Computed values

orthorhombic SnSiO4(010) surface in Cmmm, orthorhombic, t_film = 6.5 Å
functional: PW91
electron affinity (EA): 6.29 eV

rhombohedral Zr2CN in R-3m, rhombohedral, chlorine at the carbon position, 1/8 substitution
functional: PBE
density of states N(E) averaged over approximately E_F ± 0.4 eV: 0.272 states/eV per atom

tetragonal hafnium titanium nitride (HfTi4N5) in I4/m, tetragonal, neutral vacancy on the nitrogen sublattice (next to 1 Hf and 5 Ti), 30-atom supercell, referenced to the pure elements
functional: MACE-MPA-0 (machine-learned potential)
defect formation enthalpy ΔH_f: 2.71 eV

orthorhombic SiGe in Pmma, orthorhombic, neutral silicon-on-germanium antisite defect, Ge-rich case, periodic cell with 32 atoms
functional: PBE
remark: doubtful: it includes the strain energy of another functional's geometry
defect formation enthalpy ΔH_f: -0.09 eV

monoclinic SnSSe in Cm, monoclinic, ultrathin sheet, number of layers: 2
functional: HSE06@PBE
remark: doubtful
IP: 6.43 eV

HfCoNiSi2 in I-4m2
functional: PBEsol
mean atomic volume: 13.1 Å^3/atom

orthorhombic CsCNS(100) surface in Pnma, orthorhombic, t_film = 7.9 Å
functional: PBEsol
IP: 5.47 eV

cubic MgAg2Al intermetallic in Fm-3m, cubic, neutral vacancy on the silver sublattice, 32-atom supercell, referenced to the pure elements
functional: PBE
remark: doubtful
defect formation enthalpy ΔH_f: 0.40 eV

Sb4SeTe5 in P2/m
functional: MACE-MPA-0+D3(BJ) (machine-learned potential)
heat of formation: -0.17 eV/atom

monoclinic ZrGe2Si3N8 in Pm, monoclinic
functional: PBE
remark: doubtful
heat of formation: -0.70 eV/atom

monoclinic SnGeBi4Te8 in Cm, monoclinic, ultrathin sheet, number of layers: 1
functional: HSE06@PBE
calculated bandgap: 0.54 eV

trigonal Zn3CdS3Se in P3m1, trigonal, neutral vacancy on the zinc sublattice (next to 4 S), biaxially strained by +3% in the (0001) plane (ordered-cell indices), supercell of 32 atoms
functional: PBE+D4
calculated largest spacing between adjacent energy levels near the Fermi level: 1.432 eV
calculated energy of the lowest unoccupied state relative to the highest occupied state: 0.000 eV